Bi5Pt2(111) slab (C2/c); r2SCAN meta-GGA; E_vac − EF 4.11 eV
Y2GaTe (Cmcm), neutral Te vacancy, Te-rich; r2SCAN+rVV10; defect formation energy 4.04 eV
Zr2ON2 (C2/m); HSE06 hybrid DFT; calculated lowest direct bandgap 3.14 eV; calculated fundamental gap including spin–orbit effects 2.88 eV
KLiCdO2 (C2/m); r2SCAN meta-GGA; calculated bandgap 1.87 eV
CoZr2P (P21/m); r2SCAN meta-GGA; net magnetic moment μ 0.00 μ_B/atom
ordered Sb2Se1.5S1.5 (Pmc21), Cr replacing Sb; r2SCAN+rVV10, against HSE06's band edges; energy of the defect's acceptor level (E_VBM = 0) 1.20 eV; defect luminescence band maximum 0.74 eV; classical carrier capture barrier ΔEb 0.30 eV
VSc6O12 (R-3); r2SCAN meta-GGA; net magnetic moment μ 0.05 μ_B/atom
Bi2Sr2S5 (P-3m1); r2SCAN+rVV10; calculated density 5.22 g/cc; decomposition energy (negative if stable) 57 meV/atom; crystal binding energy relative to isolated atoms 4.02 eV per atom
La4Bi2O9 (P1), Zn on Bi's site; the study of a defect (r2SCAN, against HSE06's band edges, with one trapped carrier's self-interaction removed); E_form (mid-gap Fermi level, growth conditions favoring the defect) 0.64 eV
PbZrO4 (I41/a); HSE06 hybrid DFT; calculated bandgap 3.03 eV
PdRe3(11-20) slab (P63/mmc); r2SCAN meta-GGA; E_vac − EF 4.56 eV
Th3As4 (I-43d); r2SCAN+rVV10; calculated density 9.47 g/cc; decomposition energy (negative if stable) -120 meV/atom; crystal binding energy relative to isolated atoms 6.04 eV per atom
ZnPt15Si8 (I-4m2); r2SCAN meta-GGA; average volume per atom 15.5 Å^3/atom
Ga32CaBa7O56 (C2); HSE06 hybrid DFT; calculated fundamental gap including spin–orbit effects 4.22 eV
Al3Cr (I4/mmm), nonmagnetic calculation; r2SCAN meta-GGA; enthalpy of formation -0.03 eV per atom; vs expt.: Al3Cr (phase not stated): formation enthalpy -12 kcal/mol, or -0.13 eV/atom (298 K)
AlHg2CuTe4 (Pmn21); r2SCAN meta-GGA; minimum swap energy ΔE_swap over pairs of unlike atoms 0.13 eV
GaV3C (Cmcm); r2SCAN meta-GGA; shear modulus G 93 GPa; E-modulus 241 GPa
Pb11CdSn4Te16 (Cm); HSEsol; calculated bandgap 0.06 eV
calcium ferrite-type CaAl2O4(100) slab; r2SCAN meta-GGA; ionization potential 3.37 eV
SnGa4Sb2Te(102) slab (I-4); r2SCAN+rVV10; γ_surf 0.66 J m-2
Er3Sb2Se (Immm); r2SCAN meta-GGA (remark: 4f moments left out); net magnetic moment μ 0.00 μ_B/atom
MoTeSe (Pnma); r2SCAN meta-GGA; optical dielectric constant calculated with r2SCAN 14.10
Hg3CdTe4 (P-43m), interstitial C; r2SCAN+rVV10; change in cell volume induced by one extra carbon atom -19.8 Å3; Δμ_tot of the cell upon incorporation of a single C atom 0.00 Bohr magnetons
ilmenite cadmium metastannate(0001) slab; HSE06, as a correction to r2SCAN+rVV10; HSE06 ionization potential 7.14 eV; HSE06 electron affinity of the most stable surface 4.31 eV